At the PBE0-D3(BJ)/SMD//B3LYP-D4 level, the aqueous cleavage of the Si-O bond of Si(OH)F2-OSiH3 (a cluster model of SiO2) by F⁻ (no further explicit waters, etchant at 1 mol/L, associative path) (remark: this method missed its lab check; with so few waters the separated reactants lie too high, so the etchant seems too reactive) shows an overall free-energy barrier ΔG‡ (25 °C, largest climb from the reactants or any earlier minimum) of 88.0 kJ mol⁻¹ and a log10 of the reaction rate per bond in 1/s from the Eyring equation at 25 °C with 1 M etchant of -2.6.

At the LAK on r2SCAN geometries level, InGaZnO4 (R3m) doped with antimony to 4.9×10²⁰ atoms/cm³ (4% of the gallium sites) (periodically doped crystal, Ga and Zn segregated by layer, neutral dopants, cell held at the pristine r2SCAN size and shape, no spin-orbit interaction) (remark: not checked against measurements) shows a calculated band gap of the pristine host of 1.980 eV and an energy separation of filled and empty bands in the doped crystal at the calculated k-points of 0.667 eV.

At the ωB97M-V//PBE0-D3(BJ) in PySCF level, the gas-phase reaction Ni(CH2CHCH2)2 → Ni(CH2CHCH2) + CH2CHCH2 (remark: not checked against measurements; unsure, as CCSD(T) disagrees) shows a heat of reaction, ΔH, at 298 K of 307.0 kJ mol⁻¹.

At the r2SCAN+rVV10 level, Hf(NMe2)4 adsorbed on bare Ti(0001) (coverage 0.84 per nm², intact) (remark: may include a change of the slab's magnetic state; the slab's magnetism is unchecked; the slab's magnetism is probably much exaggerated; at best metastable, as a reacted form is lower in r2SCAN+rVV10) shows a ΔWF on adsorption of -1.10 eV and an adsorbate magnetic moment, Hirshfeld spin analysis, magnitude of 0.70 Bohr magnetons.

At the r²SCAN level, Ti at the coincidence interface of Mo(110) with N-terminated WC-type TaN(0001) (one solute atom per 1.05 nm², matched at 15:14 surface cells, rotated by 0.4°, TaN strained by 1.4% and -0.7%) (remark: this method missed its lab check; an idealized interface, with no sites tried inside the TaN; the fracture surfaces are metastable) shows a change in Griffith work of interfacial separation per solute atom (Rice-Wang, negative if embrittling), solute on the molybdenum fracture surface of 0.88 eV and a change in work of separation per area for cleavage that leaves the solute on molybdenum of 0.13 J m⁻².

At the r2SCAN+rVV10//rev-vdW-DF2 level, the reaction CH* → C* + H* on Si-terminated tetragonal WSi2(112) (remark: not checked against measurements; the surface itself rearranges) shows a surface reaction energy ΔE, each adsorbate in its own cell of 0.87 eV.

At the harmonic transition-state theory on optB88-vdW//rev-vdW-DF2 level, the reaction CCO* → CO* + C* on Ru(0001) (remark: the same calculation in rev-vdW-DF2 missed its lab check on barriers) shows a log10 of the forward rate coefficient in s⁻¹ at 200 °C of 8.4, a log10 of the forward rate coefficient in s⁻¹ at 300 °C of 9.2, a log10 of the forward rate coefficient in s⁻¹ at 400 °C of 9.7 and a log10(k_rev/s⁻¹) at 300 °C, per site at unit coverages of 3.4.

According to r²SCAN, an O atom (bonded to 3 Ga at 1.86 to 1.97 Å) in amorphous Ga2O3 (pristine, quenched model 1) (remark: such values missed their lab check; a learned potential made the glass) has a ¹⁷O quadrupolar coupling constant C_Q of 3.75 MHz and an asymmetry parameter η of the electric field gradient tensor of 0.73.